Calculated properties

Crystal; Symmetry; System; Functional; Remark; Result
ordered Hf₀.₅Zr₀.₅TaSe₄; C2/m, no. 12; -; HSE06+D3(BJ); -; computed band gap 0.00 eV
Ru2Ir2Co; Immm; -; r²SCAN; without LO-TO splitting; ω_max(Γ) 234 cm-1
Sr2PdAg; P4/mmm; -; PET-OMAD-S (machine-learned potential); without LO-TO splitting; ω_max(Γ) 151 cm-1
PbCd2SSe2; P-3m1; -; r²SCAN; -; average volume per atom 24.1 Å³/atom
Mo₂IrRh; Cmmm, no. 65; -; LDA; -; average volume per atom 14.2 Å³/atom
MgSrCu₂; P6₃/mmc, no. 194; -; PET-OMat-S (machine-learned potential); without LO-TO splitting; ω_max(Γ) 291 cm-1
V₂Cu₃Ir₃; P6̄m2, no. 187; -; PET-MAD-S 1.6 (machine-learned potential); -; "shear modulus (VRH average) 109.4 GPa; isotropic Young's modulus in the Voigt–Reuss–Hill (VRH) scheme 282.8 GPa; C11 405.3 GPa; C12 158.6 GPa; C13 126.4 GPa; C33 414.3 GPa"
Sn₅GeSi₃C; Cm, no. 8; -1.5% biaxial strain in the (001) plane; PBEsol; -; lowest zone-center optical phonon frequency (negative if imaginary) 47.99 cm-1
In₂GaTeSe₂; P3m1, no. 156; -; r2SCAN+D3(BJ); -; direction-averaged hole mass m_h (harmonic mean) 0.276 m0
Zr2Co2FeNi; C2/m; -; PBEsol; -; "polycrystalline P-wave velocity 5.939 km/s; polycrystalline shear wave velocity 3.186 km/s; Debye temperature derived from elastic moduli 445.8 K"
AuCu I; -; -1% uniaxial strain along [100]; EAM (force field); -; "energy difference ΔE with respect to the unstrained lattice 0.643 meV per atom; applied uniaxial stress (σ > 0 for tension) -1.474 GPa"
ordered Cd₀.₇₅Hg₀.₂₅S₀.₂₅Te₀.₇₅; Pm, no. 6; at 1.5 GPa; r²SCAN; -; lowest zone-center optical phonon frequency (negative if imaginary) 15.60 cm-1